According to PBEsol on HSE06 geometries, F on O's site next to Mg on Al's site in α-Al2O3 (R-3c) (charge -1, spin 1/2, about C1 symmetry, nucleus: Al with 5 O at 1.83 to 2.00 Å, 2.69 Å from the atom with the most spin) (remark: this charge is never the stable one; the isotropic part lacks core polarization) has an isotropic hyperfine parameter a for ²⁷Al of 214 MHz and a b(²⁷Al) = (A∥ − A_iso)/2 of 8.68 MHz.